the Al(CH3CH(CH2)CH3)2I* → Al(CH3CH(CH2)CH3)2* + I* step on Al-terminated ZrAl3(110) in the D0₂₃ (tI16) structure was studied in harmonic transition-state theory on RPBE//rev-vdW-DF2, where its lg(k_fwd/s⁻¹) at 200 °C equals 12.8, its lg(k_fwd/s⁻¹) at 300 °C equals 13.0, its lg(k_fwd/s⁻¹) at 400 °C equals 13.1, its lg(k_rev/s⁻¹) at 300 °C, site-normalised, unit coverages equals 9.2 and its base-10 logarithm of the reactive sticking coefficient at 300 °C equals -4.3.
Within harmonic transition-state theory on RPBE//rev-vdW-DF2, the reaction Rh(EtCp)(chd)* → Rh(cyclo[C(CHCH3)CHCHCHCH])(chd)* + H* on Rh(211) precovered with 7.9 NH per nm² (1.78 nm² cell, chd: 1,3-cyclohexadiene) (remark: may be too fast, as any rise to the separated fragments isn't counted; the reactant is unbound in this method, so this means little) is found to have a lg(k_fwd/s⁻¹) at 200 °C of 2.7, a lg(k_fwd/s⁻¹) at 300 °C of 4.4 and a lg(k_fwd/s⁻¹) at 400 °C of 5.5.
Within harmonic transition-state theory on r²SCAN+rVV10//rev-vdW-DF2, scission of surface-bound CH3C(C)(O)O into surface-bound CH3C(O)O and a carbon adatom on Ir(100) (remark: the same calculation in rev-vdW-DF2 missed its lab check on barriers) is found to have a lg(k_fwd/s⁻¹) at 200 °C of 9.6, a lg(k_fwd/s⁻¹) at 300 °C of 10.3, a lg(k_fwd/s⁻¹) at 400 °C of 10.8 and a lg(k_rev/s⁻¹) at 300 °C, site-normalised, unit coverages of -5.4.
the reaction AlCpI* → Al(Cp)* + I* on Al/Cu-terminated η2-CuAl(001) (axes b < c < a) was studied in harmonic transition-state theory on optB88-vdW//rev-vdW-DF2 (remark: the same calculation in rev-vdW-DF2 missed its lab check on barriers; an adsorbate has partly split), where its lg(k_fwd/s⁻¹) at 200 °C equals 9.1, its lg(k_fwd/s⁻¹) at 300 °C equals 9.4 and its lg(k_fwd/s⁻¹) at 400 °C equals 9.7.
the reaction MoO2Br2* → MoOBr2* + O* on Si-terminated tetragonal MoSi2(112) precovered with 6.5 CH3 per nm² (slab area 1.24 × 10⁻¹⁴ cm² per cell) was studied in harmonic transition-state theory on rev-vdW-DF2 (remark: this method missed its lab check on clean surfaces' barriers; the surface itself rearranges; the layer rearranges into a higher form than its reference, and a lower one may exist; it may split as it lands; the layer has a lower arrangement that the search missed; the saddle has no imaginary mode on a rigid slab; may include a further rebuilding of the surface; may be too fast, as any rise to the separated fragments isn't counted), where its lg(k_fwd/s⁻¹) at 200 °C equals 8.9, its lg(k_fwd/s⁻¹) at 300 °C equals 9.5 and its lg(k_fwd/s⁻¹) at 400 °C equals 10.0.
the reaction NH3* → NH2* + H* on Ru(0001) precovered with 6.9 CH3 per nm² (1.02 nm² cell) was studied in harmonic transition-state theory on rev-vdW-DF2 (remark: this method missed its lab check on clean surfaces' barriers), where its lg(k_fwd/s⁻¹) at 200 °C equals 3.5, its lg(k_fwd/s⁻¹) at 300 °C equals 5.2, its lg(k_fwd/s⁻¹) at 400 °C equals 6.5, its lg(k_rev/s⁻¹) at 300 °C, site-normalised, unit coverages equals 6.6 and its log10 of the reactive sticking coefficient at 300 °C, neglecting site blocking by the layer equals -4.4.
Within harmonic transition-state theory on optB88-vdW//rev-vdW-DF2, SiHCl3* scission to SiCl3* + H* on Si-terminated RhSi (011) (MnP structure type, axis convention b < a < c) precovered by 20.2 Rh nm⁻² (slab area 1.58 × 10⁻¹⁴ cm² per cell) (remark: the same calculation in rev-vdW-DF2 missed its lab check on clean surfaces' barriers; an adsorbed state may be short-lived; it may split as it lands; the path may rise further; only an estimate, as no saddle converged; may be too fast, as any rise to the separated fragments isn't counted; further bonds break past the saddle) is found to have a lg(k_fwd/s⁻¹) at 200 °C of 10.4, a lg(k_fwd/s⁻¹) at 300 °C of 10.8 and a lg(k_fwd/s⁻¹) at 400 °C of 11.1.
Within harmonic transition-state theory on optB88-vdW//rev-vdW-DF2, H atom transfer from adsorbed C2H4 to the Al-terminated Ni2Al3(10-11) surface, leaving CH2CH* (remark: the same calculation in rev-vdW-DF2 missed its lab check on barriers) is found to have a lg(k_fwd/s⁻¹) at 200 °C of 0.0, a lg(k_fwd/s⁻¹) at 300 °C of 2.3, a lg(k_fwd/s⁻¹) at 400 °C of 3.9, a lg(k_rev/s⁻¹) at 300 °C, site-normalised, unit coverages of 4.4 and a base-10 logarithm of the reactive sticking coefficient at 300 °C of -0.2.